DFT results

We ran DFT-r2SCAN on Cu₅PdLa₂ (Cmcm) and found that its volume is 18 Å³/atom.